Calculated properties

| compound | space group | system | functional | remark | result |
|---|---|---|---|---|---|
| InGaZnO₄ in a low-density amorphous state at 5.24 g/cm³ | - | hydroxyl's H at interstitial H (charge +1) | LAK on r2SCAN geometries | such values missed their lab check, which had only other elements; a learned potential made the glass; some sites aren't minima in HSE06; some sites include a lasting rearrangement of the glass | ²H quadrupole coupling e²qQ/h (C_Q), average magnitude over 31 sites 0.264 MHz; smallest ²H NMR quadrupolar coupling magnitude C_Q in a set of 31 sites 0.181 MHz; largest absolute ²H quadrupole coupling constant C_Q among 31 sites 0.304 MHz; 1σ variation over 31 sites in the unsigned ²H NMR quadrupolar coupling C_Q 0.034 MHz; mean magnitude of the ²H quadrupolar coupling constant C_Q over the 5 sites whose O is bonded to 1 Ga and 1 Zn 0.244 MHz; size of the quadrupole coupling C_Q of ²H (mean over the 4 sites where its O is bonded to 2 In) 0.251 MHz |
| amorphous oxide with a metal composition of In:Ga:Zn = 4:2:3 | - | O atom (bonded to 1 In, 2 Ga and 1 Zn; to 1 In and 2 Ga without the defect; 3.68 Å from the defect) at interstitial H (charge -1; as a hydroxyl; nearest metals Ga at 2.4 Å, Zn at 2.6 Å, Zn at 2.8 Å, In at 2.9 Å and Ga at 3.0 Å) | DFT (r2SCAN) | such values missed their lab check; a learned potential made the glass; metals trap two of the electrons, and in HSE06 such forms are almost never as stable as charge +1 | nuclear quadrupole coupling constant C_Q of ¹⁷O 2.53 MHz; asymmetry η_Q of the quadrupole coupling tensor 0.81 |
| reaction Rh(MeCp)(chd)* + O* → Rh(chd)* + cyclo[C(CH3)(O)CHCHCHCH]* on Rh(111) | - | chd: 1,3-cyclohexadiene | harmonic transition-state theory on rev-vdW-DF2 | this method missed its lab check on barriers; the path may rise further; only an estimate, as no saddle converged | 200 °C forward rate constant per site at unit coverages, log10(k/s⁻¹) 9.5; 300 °C forward rate constant per site at unit coverages, log10(k/s⁻¹) 9.9; 400 °C forward rate constant per site at unit coverages, log10(k/s⁻¹) 10.2; base-10 logarithm of the per-site reverse rate constant in s⁻¹ at 300 °C and unit coverages 0.7 |
| clean RuAl(110) | - | Al atom (in C4H10AlO; bonded to O and C, and to 2 Ru of the surface) of reacted AlMe2(OiPr) (split into C4H10AlO (on Al and Ru) and CH3 (on Ru)), 1.00 nm⁻² coverage | RPBE ΔSCF on r2SCAN+rVV10 geometries | not checked against measurements; other products may be lower | core-level Al 2p3/2 binding-energy shift (relative to Al bonded to O and 2 C in gaseous AlMe2(OiPr), after adding the adsorbate-free surface's work function) -2.30 eV |
| amorphous oxide of Ga and Zn in the atomic ratio 5:1 | - | O atom (neighbours Ga at 1.84 Å (which has 4 O), Ga at 1.89 Å (5 O), Ga at 2.03 Å (5 O); H at 1.88 Å; 1.88 Å from the defect) at interstitial H (charge 0; as H on metal; nearest metals Ga at 2.0 Å, Ga at 2.4 Å, Ga at 2.9 Å, Ga at 3.0 Å and Ga at 3.0 Å) | DFT (r2SCAN) | a learned potential made the glass; this form is never the stable one in HSE06 | ¹⁷O a_iso -81.0 MHz; principal ¹⁷O HFCC (smallest in magnitude) -57.0 MHz; ¹⁷O hyperfine coupling A_yy (intermediate-magnitude principal value) -58.0 MHz; largest-magnitude principal value of the ¹⁷O hyperfine tensor -128 MHz |
| monoclinic zirconium(IV) oxide | P2₁/c, #14 | Hg incorporated on the Zr sublattice (Hg_Zr), total spin moment of 0 μB in the +2 charge state and 1 μB in the +1 charge state | DFT (r2SCAN) | such values missed their lab check | emission bandwidth at 0 K for electron capture by a center of charge +2 0.51 eV |
| I adsorbed on clean Cu(110), coverage 8.4 nm⁻² | - | reaction 1/2 I2(g) → I(surface), cell area 0.72 nm² | RPBE//r2SCAN+rVV10 | r2SCAN+rVV10 missed its lab check; a rebuilt layer, which a real surface needn't reach | integral reaction energy at this coverage, averaged from zero coverage -0.84 eV; average reaction energy from 5.6 per nm² to this coverage 0.13 eV |
| a-SiO₂ (4.1 OH/nm²) | - | etch step (*O)3Si(OH) + HCOOH(g) → (*O)2Si(OCHO)(OH) + *OH (HCOOH breaking the Si-O back bond), Si site with initial Si-O bond lengths of 1.59, 1.62, 1.64 and 1.65 Å, cleavage of the 1.62 Å bond, 1.45 nm² surface cell | HSE06-D3(BJ)//r2SCAN+rVV10 | one patch of a glass that a learned potential made; one site of one small amorphous model; the surface is metastable, as it has a lower form | computed electronic gap of the starting thin slab model, counting surface states 7.32 eV; pre-reaction highest occupied energy level of the slab with respect to vacuum -9.09 eV; LUMO level of the slab before the etch step (E_vac = 0) -1.78 eV; computed thin-slab band gap including surface states with the products adsorbed 7.23 eV |